Compound  Symmetry  Case  Method  Remark  Result
Al3 Pt5  Cmmm  -  PBEsol  without LO-TO splitting  top zone-centre optical mode 372 1/cm
B2 RhMg  -  -  PET-OMAD-S (machine-learned potential)  -  shear modulus (VRH average) 62.63 GPa; Hill-averaged Young's modulus 160.4 GPa; elastic stiffness coefficient c11 180.0 GPa; elastic stiffness coefficient c12 92.37 GPa; elastic stiffness coefficient c44 79.57 GPa; Poisson's ratio from the Hill-averaged bulk and shear moduli 0.280
Ag1 Cd2 Fe1  P4/mmm  +1% biaxial strain in the (001) plane  HSE06  doubtful  ΔE vs. the undeformed cell 0.899 meV/atom; average in-plane normal stress (+ tensile, − compressive) 0.275 GPa
Cu2AlGaS4  I-4  -  r2SCAN  -  ΔEf -0.86 eV/atom
Rb2SICl3Br2  Fmm2  -  PBEsol  -  atomic volume 30.3 Å3/atom
Ga2NSb  Pmc21  -1.2% uniaxial strain along [100]  HSE06  -  D(E) averaged from about 0.2 eV below to about 0.2 eV above EF 0.140 states/eV per atom; ΔE vs. the undeformed cell 0.652 meV/atom; axial stress under uniaxial loading (tensile positive) -1.073 GPa
F8 La1 Li5  I4̄m2  -  HSE06  -  calculated E_gap 9.56 eV
Ba1 Ge2 Te3  P3̄m1  -  DD-RSH-CAM  -  calculated Eg (direct) 1.431 eV
Zn5STe4  R3m  -  r2SCAN-L  -  harmonic average of the effective mass of holes over crystal directions 0.260 m₀
Al1 B1 N1 P1  Pmm2  -  HSE06  -  frequency of the lowest Γ-point optical mode (negative values denote imaginary frequencies) 282.1 1/cm
ordered GaP₀.₅Sb₀.₅  I4̄2d  -  BEEF-vdW  -  atomic volume 25.3 Å3/atom
HfMoSn2S8  C2/m  -  r2SCAN  -  length of lattice vector a 12.61 Å; unit-cell edge length b 7.420 Å; unit-cell edge length c 7.088 Å; crystallographic density Dx 4.600 g/cm3; average nearest-neighbour interatomic distance 2.485 Å; lattice angle β of the conventional cell 123.2 °